Q: What does LDA give for PbBi2TeSe3 (space group P2/m) (remark: doubtful: it includes the strain energy of another functional's geometry)?
A: The mixing enthalpy with respect to R-3m PbBi<sub>2</sub>Te<sub>4</sub> and R-3m PbBi<sub>2</sub>Se<sub>4</sub> is -9.655 meV atom⁻¹.

Task: estimate the PBEsol result for tetragonal aluminum titanium tantalum oxide AlTiTaO<sub>6</sub> (space group P4<sub>2</sub>nm, #102).
Answer: calculated direct gap E<sub>g</sub>,dir 1.967 eV

Task: estimate the LDA result for Nb substituting for Al in TaCo2Al (space group Fm-3m) (1 in 8) (remark: doubtful: it includes the strain energy of another functional's geometry).
Answer: substitutional energy 2.44 eV

Task: estimate the PBEsol result for a (010)-oriented surface of monoclinic Ca<sub>2</sub>Fe<sub>2</sub>Ge<sub>2</sub>N (space group C2/m, #12) (9.8-Å-thick slab).
Answer: DOS near E<sub>F</sub> (about ±0.2 eV) 0.708 states/eV per atom

Task: estimate the r²SCAN result for the (110) surface of RuSn4 (space group Ccce) (8.2 Å film) (remark: doubtful: the cells may differ in a second way, such as a distortion that only some of them made, so their differences needn't come from the stated change).
Answer: DOS near E<sub>F</sub> (about ±0.2 eV) 0.637 states/eV per atom

Task: estimate the r²SCAN result for the (010) surface of Na2UO3 (space group C2/m) (10.2 Å film).
Answer: EA 1.94 eV

Q: What does PBEsol give for the (100) surface of MgCu2GeSe4 (space group I-42m) (11.4 Å film)?
A: The IP is 5.70 eV.

Task: estimate the PBEsol result for monoclinic Fe<sub>2</sub>PtCo<sub>4</sub>Ni<sub>2</sub> intermetallic (space group C2/m, #12).
Answer: calculated band gap 0.00 eV

Q: What does HSE06 give for a (100)-oriented surface of monoclinic thallium bismuth telluride Tl<sub>5</sub>BiTe<sub>4</sub> (space group C2/m, #12) (9.6-Å-thick slab)?
A: The average nearest-neighbor distance is 3.221 Å, the distance between the top and bottom atomic planes of the slab is 7.842 Å and the shortest nearest-neighbor distance is 3.170 Å.

Task: estimate the HSEsol result for orthorhombic tungsten vanadium tin sulfide W<sub>2</sub>VSnS<sub>8</sub> (space group Imm2, #44).
Answer: net magnetization 0.09 μB/atom

Task: estimate the LDA result for a (10-10)-oriented surface of rhombohedral potassium yttrium telluride KYTe<sub>2</sub> (space group R-3m, #166) (5.1-Å-thick slab).
Answer: calculated band gap 0.64 eV

Q: What does HSE06 give for Ca2Pt2Cd (space group Immm) (remark: doubtful: it includes the strain energy of another functional's geometry)?
A: The ΔE<sub>f</sub> is -0.88 eV atom⁻¹.